Q: What does r2SCAN give for Sr2VO4Cl (Pbcm)?
A: The formation energy from the elements is -3.12 eV atom⁻¹.